DFT results

1. Au2InBi2 [P6_3/mmc], 2 GPa: DFT (r2SCAN) density of states within about 0.2 eV of the Fermi level 0.334 states/eV per atom
2. FePd2Co2Pt4 [Cm], lattice fixed to that of FeCu2Co2Pt4: DFT (PBEsol) density of states within about 0.2 eV of the Fermi level 0.949 states/eV per atom, spin polarisation near the Fermi level -31.51 %, largest spin moment on one atom 2.948 μB